Simulation summary

At the r2SCAN molecular dynamics level, a struck Sb lattice atom in antimony(III) telluride (Sb₂Te₃) (tetradymite structure, bonded to 6 Te, 140-atom cell at 0 K, at r2SCAN+rVV10's lattice, kicked along [-0.49 -0.51 1 -0.26], 24° from pointing at a bonded neighbour, on a line that passes 1.3 Å from the Te atom 2.9 Å ahead) (remark: not checked against measurements; from the kinematics of one head-on collision with a free atom) shows a lowest H ion impact energy that can deliver the threshold recoil for any residual damage of 384 eV, a lowest He ion impact energy that can deliver the threshold recoil for any residual damage of 101 eV, a lowest B ion impact energy that can deliver the threshold recoil for any residual damage of 41.7 eV, a lowest F ion impact energy that can deliver the threshold recoil for any residual damage of 26.8 eV, a lowest Ar ion impact energy that can deliver the threshold recoil for any residual damage of 16.8 eV and a lowest As ion impact energy that can deliver the threshold recoil for any residual damage of 13.3 eV. According to r2SCAN molecular dynamics, a struck Hf lattice atom in hafnia (HfO₂) (monoclinic baddeleyite structure, axes a < b < c, β = 99°, bonded to 7 O, 192-atom cell at 0 K, kicked about 3° off [-100], 46° from pointing at a bonded neighbour, on a line that passes 0.9 Å from the O atom 3.4 Å ahead) (remark: this method missed its lab check in oxides; from the kinematics of one head-on collision with a free atom) has a lowest H ion impact energy that can deliver the threshold recoil for any residual damage of 2010 eV, a lowest He ion impact energy that can deliver the threshold recoil for any residual damage of 522 eV, a lowest B ion impact energy that can deliver the threshold recoil for any residual damage of 208 eV, a lowest F ion impact energy that can deliver the threshold recoil for any residual damage of 129 eV, a lowest Ar ion impact energy that can deliver the threshold recoil for any residual damage of 74.9 eV and a lowest As ion impact energy that can deliver the threshold recoil for any residual damage of 53.8 eV.